{"compound": "amorphous gallium zinc oxide with an atomic Ga:Zn ratio of 1:5", "system": "O atom (bonded to 3 Zn; 3.91 Å from the defect) at an O vacancy holding one H (charge -1; as H on metal; the missing O was bonded to 1 Ga and 2 Zn; nearest metals Ga at 1.5 Å, Zn at 1.5 Å, Zn at 1.9 Å, Zn at 3.1 Å and Zn at 3.2 Å)", "method": "LAK on r2SCAN geometries", "remark": "such values missed their lab check; a learned potential made the glass; it may ionize in a larger cell; metals trap two of the electrons, and in HSE06 such forms are almost never as stable as charge +1", "¹⁷O quadrupole coupling C_Q (eQV_zz/h) [MHz]": 4.31}
{"compound": "amorphous In-Ga-Zn oxide (In:Ga:Zn = 3:1:1)", "system": "O atom (bonded to 3 In and 1 Zn; 3.14 Å from the defect) at interstitial H (charge -1; as H on metal; nearest metals In at 1.9 Å, In at 2.0 Å, Zn at 2.7 Å, Ga at 2.9 Å and In at 3.4 Å)", "method": "r2SCAN meta-GGA", "remark": "such values missed their lab check; a learned potential made the glass; usually not the lowest form at this charge", "¹⁷O quadrupole coupling C_Q (eQV_zz/h) [MHz]": -1.65, "EFG asymmetry parameter η": 0.71}
{"compound": "a-In–Ga–Zn–O with cation ratio In:Ga:Zn = 2:3:1", "system": "O atom (bonded to 2 In and 1 Ga; 2.79 Å from the defect) at an O vacancy with one H 2.6 Å away (charge -1; as H on metal; the missing O was bonded to 3 In; the metals nearest to the vacant site are In at 1.5 Å, In at 2.0 Å, In at 2.3 Å, Ga at 3.1 Å and Zn at 3.2 Å)", "method": "HSE06 on r2SCAN geometries", "remark": "such values missed their lab check; a learned potential made the glass; metals trap two of the electrons, and in HSE06 such forms are almost never as stable as charge +1", "¹⁷O quadrupole coupling C_Q (eQV_zz/h) [MHz]": 4.63}
{"compound": "amorphous gallium zinc oxide with an atomic Ga:Zn ratio of 2:1", "system": "O atom (bonded to 2 Ga; 2.51 Å from the defect) at interstitial H (charge -1; as H on metal; nearest metals Ga at 1.6 Å, Ga at 2.5 Å, Ga at 2.9 Å, Ga at 3.0 Å and Ga at 3.2 Å)", "method": "r2SCAN meta-GGA", "remark": "such values missed their lab check; a learned potential made the glass; usually not the lowest form at this charge", "¹⁷O quadrupole coupling C_Q (eQV_zz/h) [MHz]": -5.33, "EFG asymmetry parameter η": 0.53}
{"compound": "amorphous gallium zinc oxide with an atomic Ga:Zn ratio of 1:1", "system": "O atom (bonded to 1 Ga and 3 Zn; 3.27 Å from the defect) at an O vacancy (charge +2; the missing O was bonded to 2 Ga and 2 Zn; nearest metals Ga at 1.8 Å, Ga at 2.0 Å, Zn at 2.1 Å, Zn at 2.6 Å and Zn at 3.4 Å)", "method": "LAK on r2SCAN geometries", "remark": "such values missed their lab check; a learned potential made the glass", "¹⁷O quadrupole coupling C_Q (eQV_zz/h) [MHz]": 1.99}
{"compound": "amorphous gallium zinc oxide with an atomic Ga:Zn ratio of 5:1", "system": "O atom (bonded to 3 Ga; 3.03 Å from the defect) at an O vacancy (charge 0; the missing O was bonded to 3 Ga; nearest metals Ga at 1.5 Å, Ga at 1.6 Å, Ga at 2.2 Å, Ga at 3.1 Å and Zn at 3.5 Å)", "method": "LAK on r2SCAN geometries", "remark": "such values missed their lab check; a learned potential made the glass", "¹⁷O quadrupole coupling C_Q (eQV_zz/h) [MHz]": 4.60}
{"compound": "amorphous indium gallium oxide with an atomic In:Ga ratio of 3:1", "system": "O atom (bonded to 3 In and 1 Ga; 3.74 Å from the defect) at an O vacancy holding two H (charge +2; as one H on metal and a hydroxyl; the missing O was bonded to 3 In and 1 Ga; nearest metals Ga at 2.0 Å, In at 2.1 Å, In at 2.2 Å, In at 2.4 Å and In at 3.6 Å)", "method": "HSE06 on r2SCAN geometries", "remark": "such values missed their lab check; a learned potential made the glass", "¹⁷O quadrupole coupling C_Q (eQV_zz/h) [MHz]": 2.17}
{"compound": "amorphous In-Ga-Zn oxide (In:Ga:Zn = 1:1:4)", "system": "O atom (bonded to 2 In and 2 Zn; 3.38 Å from the defect) at an O vacancy (charge 0; the missing O was bonded to 1 In, 1 Ga and 2 Zn; nearest metals Ga at 1.6 Å, Zn at 1.7 Å, In at 2.1 Å, Zn at 2.6 Å and Ga at 3.3 Å)", "method": "HSE06 on r2SCAN geometries", "remark": "such values missed their lab check; a learned potential made the glass", "¹⁷O quadrupole coupling C_Q (eQV_zz/h) [MHz]": 2.99}
{"compound": "a-In–Ga–Zn–O with cation ratio In:Ga:Zn = 3:1:2", "system": "O atom (bonded to 3 In and 1 Zn; 3.00 Å from the defect) at interstitial H (charge -1; as a hydroxyl; nearest metals Zn at 2.4 Å, Zn at 2.5 Å, Ga at 2.9 Å, Ga at 3.2 Å and In at 3.3 Å)", "method": "HSE06 on r2SCAN geometries", "remark": "such values missed their lab check; a learned potential made the glass; it may ionize in a larger cell; metals trap two of the electrons, and in HSE06 such forms are almost never as stable as charge +1; includes a lasting rearrangement of the glass", "¹⁷O quadrupole coupling C_Q (eQV_zz/h) [MHz]": -2.77}
{"compound": "amorphous indium gallium oxide with an atomic In:Ga ratio of 2:1", "system": "O atom (bonded to 3 In and 1 Ga; 3.86 Å from the defect) at an O vacancy (charge 0; the missing O was bonded to 2 In and 1 Ga; nearest metals In at 1.7 Å, Ga at 1.9 Å, In at 2.4 Å, In at 3.4 Å and In at 3.4 Å)", "method": "HSE06 on r2SCAN geometries", "remark": "such values missed their lab check; a learned potential made the glass; it may ionize in a larger cell", "¹⁷O quadrupole coupling C_Q (eQV_zz/h) [MHz]": -2.20}
{"compound": "amorphous InGaZnO4 (cooled at 3 K/ps)", "system": "O atom (bonded to 3 In and 1 Ga; 3.21 Å from the defect) at an O vacancy (charge +2; the missing O was bonded to 2 In and 1 Ga; nearest metals In at 2.0 Å, Ga at 2.1 Å, Ga at 2.5 Å, In at 2.7 Å and Ga at 3.3 Å)", "method": "LAK on r2SCAN geometries", "remark": "such values missed their lab check; a learned potential made the glass; the sign means little, as η is near 1", "¹⁷O quadrupole coupling C_Q (eQV_zz/h) [MHz]": -1.53}
{"compound": "a-In–Ga–Zn–O with cation ratio In:Ga:Zn = 2:1:2", "system": "O atom (bonded to 2 In and 1 Ga; 3.66 Å from the defect) at an O vacancy holding one H (charge -1; as H on metal; the missing O was bonded to 2 In and 1 Ga; nearest metals Ga at 1.6 Å, In at 1.6 Å, In at 2.8 Å, Ga at 3.2 Å and Zn at 3.5 Å)", "method": "HSE06 on r2SCAN geometries", "remark": "such values missed their lab check; a learned potential made the glass; it may ionize in a larger cell; metals trap two of the electrons, and in HSE06 such forms are almost never as stable as charge +1", "¹⁷O quadrupole coupling C_Q (eQV_zz/h) [MHz]": 5.56}
{"compound": "a-In–Ga–Zn–O with cation ratio In:Ga:Zn = 5:1:3", "system": "O atom (bonded to 1 In, 1 Ga and 2 Zn; 3.30 Å from the defect) at an O vacancy with one H 2.5 Å away (charge -1; as H on metal; the missing O was bonded to 2 In, 1 Ga and 1 Zn; the metals nearest to the vacant site are In at 1.8 Å, In at 1.9 Å, In at 2.7 Å, In at 3.3 Å and Ga at 3.6 Å)", "method": "HSE06 on r2SCAN geometries", "remark": "such values missed their lab check; a learned potential made the glass; it may ionize in a larger cell; metals trap two of the electrons, and in HSE06 such forms are almost never as stable as charge +1", "¹⁷O quadrupole coupling C_Q (eQV_zz/h) [MHz]": 2.40}
{"compound": "amorphous Ga-Zn oxide (Ga:Zn = 1:2)", "system": "O atom (bonded to 5 Zn; to 4 Zn without the defect; 3.59 Å from the defect) at an O vacancy holding two H (charge +2; as one H on metal and a hydroxyl; the missing O was bonded to 1 Ga and 3 Zn; nearest metals Ga at 1.7 Å, Zn at 2.1 Å, Zn at 2.3 Å, Zn at 2.9 Å and Ga at 3.4 Å)", "method": "HSE06 on r2SCAN geometries", "remark": "such values missed their lab check; a learned potential made the glass", "¹⁷O quadrupole coupling C_Q (eQV_zz/h) [MHz]": 2.15}
{"compound": "amorphous In-Ga-Zn oxide (In:Ga:Zn = 1:3:6)", "system": "O atom (bonded to 1 Ga and 3 Zn; 3.42 Å from the defect) at an O vacancy (charge +2; the missing O was bonded to 1 Ga and 2 Zn; nearest metals Zn at 2.3 Å, Zn at 2.4 Å, Ga at 2.5 Å, Zn at 2.9 Å and Ga at 3.0 Å)", "method": "LAK on r2SCAN geometries", "remark": "such values missed their lab check; a learned potential made the glass; the sign means little, as η is near 1", "¹⁷O quadrupole coupling C_Q (eQV_zz/h) [MHz]": -2.85}
{"compound": "a-In–Ga–Zn–O with cation ratio In:Ga:Zn = 2:1:1", "system": "O atom (of a hydroxyl; neighbours In at 2.08 Å (which has 6 O), In at 2.29 Å (6 O), In at 2.51 Å (7 O); H at 0.982 Å; 0.98 Å from the defect) at interstitial H (charge +1; as a hydroxyl; nearest metals Zn at 2.5 Å, In at 2.5 Å, Ga at 2.7 Å, In at 2.7 Å and In at 2.9 Å)", "method": "HSE06 on r2SCAN geometries", "remark": "such values missed their lab check; a learned potential made the glass; includes a lasting rearrangement of the glass; the sign means little, as η is near 1", "¹⁷O quadrupole coupling C_Q (eQV_zz/h) [MHz]": 5.40, "EFG asymmetry parameter η": 0.80}
{"compound": "amorphous indium gallium oxide with an atomic In:Ga ratio of 1:2", "system": "O atom (bonded to 1 In and 2 Ga at 1.84 to 2.11 Å) (the lower in coupling of 2 such), non-defective cell, melt-quench realization 7", "method": "r2SCAN meta-GGA", "remark": "such values missed their lab check; a learned potential made the glass", "¹⁷O quadrupole coupling C_Q (eQV_zz/h) [MHz]": 4.03, "EFG asymmetry parameter η": 0.29}
{"compound": "amorphous indium gallium oxide with an atomic In:Ga ratio of 1:5", "system": "O atom (bonded to 2 In and 1 Ga; to 1 In and 2 Ga without the defect; 3.45 Å from the defect) at an O vacancy (charge +2; the missing O was bonded to 3 Ga; nearest metals Ga at 1.8 Å, Ga at 1.9 Å, Ga at 3.3 Å, Ga at 3.5 Å and Ga at 3.6 Å)", "method": "HSE06 on r2SCAN geometries", "remark": "such values missed their lab check; a learned potential made the glass; includes a lasting rearrangement of the glass", "¹⁷O quadrupole coupling C_Q (eQV_zz/h) [MHz]": -3.57}
{"compound": "a-In–Ga–Zn–O with cation ratio In:Ga:Zn = 2:1:3", "system": "O atom (bonded to 1 In, 1 Ga and 2 Zn; 3.90 Å from the defect) at interstitial H (charge +1; as a hydroxyl; nearest metals In at 2.5 Å, In at 2.6 Å, Ga at 2.6 Å, Zn at 2.7 Å and In at 2.7 Å)", "method": "HSE06 on r2SCAN geometries", "remark": "such values missed their lab check; a learned potential made the glass", "¹⁷O quadrupole coupling C_Q (eQV_zz/h) [MHz]": -2.38}
{"compound": "amorphous In-Zn oxide (In:Zn = 1:2)", "system": "O atom (bonded to 2 In and 1 Zn at 2.03 to 2.13 Å), defect-free, quenched sample 6", "method": "r2SCAN meta-GGA", "remark": "such values missed their lab check; a learned potential made the glass", "¹⁷O quadrupole coupling C_Q (eQV_zz/h) [MHz]": -4.04, "EFG asymmetry parameter η": 0.88}
{"compound": "a-In–Ga–Zn–O with cation ratio In:Ga:Zn = 3:2:1", "system": "O atom (bonded to 1 In and 2 Ga; to 2 In and 2 Ga without the defect; 3.05 Å from the defect) at interstitial H (charge +1; as a hydroxyl; nearest metals Ga at 2.4 Å, Zn at 2.5 Å, Ga at 2.8 Å, Zn at 2.9 Å and Ga at 3.1 Å)", "method": "r2SCAN meta-GGA", "remark": "such values missed their lab check; a learned potential made the glass", "¹⁷O quadrupole coupling C_Q (eQV_zz/h) [MHz]": 5.61, "EFG asymmetry parameter η": 0.28}
{"compound": "amorphous indium zinc oxide with an atomic In:Zn ratio of 5:1", "system": "O atom (bonded to 4 In; 3.04 Å from the defect) at an O vacancy with one H 2.8 Å away (charge -1; as H on metal; the missing O was bonded to 2 In and 1 Zn; the metals nearest to the vacant site are In at 1.8 Å, Zn at 1.9 Å, In at 2.5 Å, Zn at 2.7 Å and In at 3.6 Å)", "method": "LAK on r2SCAN geometries", "remark": "such values missed their lab check; a learned potential made the glass; it may ionize in a larger cell; metals trap two of the electrons, and in HSE06 such forms are almost never as stable as charge +1", "¹⁷O quadrupole coupling C_Q (eQV_zz/h) [MHz]": 3.83}
{"compound": "amorphous In-Zn oxide (In:Zn = 1:1)", "system": "O atom (bonded to 1 In and 3 Zn; 3.19 Å from the defect) at an O vacancy holding one H (charge +1; as H on metal; the missing O was bonded to 3 In and 1 Zn; nearest metals Zn at 1.8 Å, In at 2.2 Å, In at 2.3 Å, In at 2.8 Å and In at 2.9 Å)", "method": "HSE06 on r2SCAN geometries", "remark": "such values missed their lab check; a learned potential made the glass", "¹⁷O quadrupole coupling C_Q (eQV_zz/h) [MHz]": -1.19}
{"compound": "amorphous In-Ga-Zn oxide (In:Ga:Zn = 1:4:1)", "system": "O atom (bonded to 1 In, 1 Ga and 1 Zn; 2.82 Å from the defect) at an O vacancy (charge +2; the missing O was bonded to 1 In and 2 Ga; nearest metals Ga at 2.6 Å, In at 2.6 Å, Ga at 2.8 Å, Ga at 3.0 Å and Ga at 3.2 Å)", "method": "LAK on r2SCAN geometries", "remark": "such values missed their lab check; a learned potential made the glass", "¹⁷O quadrupole coupling C_Q (eQV_zz/h) [MHz]": 5.98}